Computed values

Within r2SCAN+U, K2Fe6O11 (space group P1, #1) is found to have a formation energy from the elements of -1.51 eV per atom.

Cs2BaSnTe4 (space group I-4, #82) was studied in r2SCAN+rVV10, where its formation energy from the elements equals -1.04 eV per atom.

Re2Ir3Cu (space group Amm2, #38) was studied in r2SCAN, where its formation energy from the elements equals -0.03 eV per atom.

MgCdGe2P4 (space group I-4, #82) was studied in r2SCAN+rVV10, where its formation energy from the elements equals -0.28 eV per atom.

Within r2SCAN+rVV10, RbCrRe2As3 (space group P2_1/m, #11) is found to have a formation energy from the elements of -0.24 eV per atom.

PbBi2O4Br2 (space group I4/mmm, #139) was studied in r2SCANh, where its formation energy from the elements equals -1.07 eV per atom.

MnV2O5 (space group P-1) was studied in r2SCAN+U, where its formation energy from the elements equals -2.37 eV per atom.

Within PBE, BiRuBr (space group P6_3/m, #176) is found to have a formation energy from the elements of -0.05 eV per atom.

Ta3B2 (space group P4/mbm, #127) was studied in PBE, where its formation energy from the elements equals -0.68 eV per atom.

MgCN2 (magnesium cyanamide) (space group R-3m, #166) was studied in PBE, where its formation energy from the elements equals -0.60 eV per atom. When it is measured, the formation enthalpy is -61 kcal/mol (298 K).

Within r2SCAN, SrLa3Bi3Te (space group P4/mmm, #123) is found to have a formation energy from the elements of -1.48 eV per atom.

LaMnN2 (space group I-42d, #122) was studied in PBE, where its formation energy from the elements equals -0.68 eV per atom.

PNH3I3 (space group Cm, #8) was studied in optB86b-vdW, where its formation energy from the elements equals -0.21 eV per atom.

B3CN3 (space group R3m, #160) was studied in r2SCAN, where its formation energy from the elements equals -1.05 eV per atom.

CaHfO3 (calcium hafnate) (space group R3c, #161) was studied in PBE0, where its formation energy from the elements equals -3.47 eV per atom. In the lab, CaHfO3 (Pnma) shows a formation enthalpy of -425.1 kcal/mol (298 K).

RbFeCl3 (space group I4_132, #214) was studied in r2SCAN, where its formation energy from the elements equals -1.49 eV per atom.